Ra3CoScO6 in No. 7
functional: r2SCAN
D_calc: 7.49 g cm⁻³
E_hull (compound itself excluded from the hull): -2 meV per atom
atomisation energy per atom: 5.40 eV/atom

Sr6IrPt2 in No. 189
functional: r2SCAN
D_calc: 6.77 g cm⁻³
E_hull (compound itself excluded from the hull): 66 meV per atom
atomisation energy per atom: 3.75 eV/atom
DOS at the Fermi level: 0.37 per eV per atom

SmNiGe in No. 62
functional: r2SCAN
D_calc: 8.46 g cm⁻³
DOS at the Fermi level: 0.72 per eV per atom

LuIr3 in No. 221
functional: PBE
D_calc: 19.24 g cm⁻³
E_hull (compound itself excluded from the hull): 128 meV per atom
atomisation energy per atom: 7.01 eV/atom
DOS at the Fermi level: 1.22 per eV per atom

CaThF6 in P-6m2
functional: r2SCAN
D_calc: 6.20 g cm⁻³
E_hull (compound itself excluded from the hull): 76 meV per atom
atomisation energy per atom: 5.95 eV/atom

Hf6Hg4C5 in No. 166
functional: r2SCAN
D_calc: 13.46 g cm⁻³
E_hull (compound itself excluded from the hull): 15 meV per atom
atomisation energy per atom: 5.97 eV/atom
DOS at the Fermi level: 0.27 per eV per atom

LiRhIrSi2 in No. 129
functional: r2SCAN
D_calc: 7.64 g cm⁻³
atomisation energy per atom: 5.42 eV/atom
DOS at the Fermi level: 0.405 per eV per atom

K2LiCuF4 in No. 123
functional: r2SCAN
D_calc: 2.85 g cm⁻³
E_hull (compound itself excluded from the hull): 118 meV per atom
atomisation energy per atom: 3.86 eV/atom